Calculated properties

M-type lutetium tantalate (space group C2/c), missing oxygen atom, at (0.25, 0.47, 0.22), Wyckoff 8f, defect E$_{form}$ minimized over allowed chemical potentials
functional: r²SCAN with HSE06 band edges
formation energy with Fermi level at valence band top (charge +2): -5.63 eV
formation energy with Fermi level at valence band top (charge +1): -2.10 eV
formation energy with Fermi level at valence band top (charge 0): 1.73 eV
formation energy with Fermi level at valence band top (charge -1): 6.82 eV
formation energy with Fermi level at valence band top (charge -2): 12.41 eV

Ca$_3$MgO$_4$ (space group Cmmm), self-trapped hole (STH)
functional: r2SCAN
trapping energy: 0.32 eV
level above valence band: 1.28 eV
distortion energy: 0.96 eV

half-Heusler TmPtSb, oxygen replacing antimony
functional: r²SCAN with HSE06 band edges
remark: 4f levels left out
transition level above valence band (0/-1): 0.01 eV
transition level below conduction band (0/-1): 0.60 eV

boron carbide (space group Cm), hydrogen replacing carbon, 2a site at x = 0.57, y = 0, z = 0.92, growth conditions giving the lowest defect formation energy
functional: r²SCAN with HSE06 band edges
formation energy with Fermi level at valence band top (charge +1): 2.38 eV
formation energy with Fermi level at valence band top (charge 0): 2.83 eV
formation energy with Fermi level at valence band top (charge -1): 3.95 eV

monoclinic barium orthotitanate, aluminum replacing titanium
functional: r²SCAN with HSE06 band edges
remark: further charges may be stable
emission width at 300 K (electron capture at charge 0): 0.65 eV

BaSr$_2$MgSi$_2$O$_8$ (space group P$\bar{3}$m1), aluminum replacing magnesium, optimal growth conditions for forming the defect
functional: r²SCAN with HSE06 band edges
remark: further charges may be stable
formation energy with Fermi level in mid gap: -0.12 eV

hafnium dioxide (space group Pca2$_1$), complex of scandium replacing hafnium and lanthanum replacing hafnium
functional: HSE06
metastable transition level above valence band (-1/-2): 1.15 eV
metastable transition level below conduction band (-1/-2): 4.94 eV

Ca$_2$BiGaO$_6$ (space group P2$_1$/c), chromium replacing bismuth
functional: r²SCAN with HSE06 band edges
unpaired electrons (charge +2): 1
unpaired electrons (charge +1): 0.00
unpaired electrons (charge 0): 1
unpaired electrons (charge -1): 2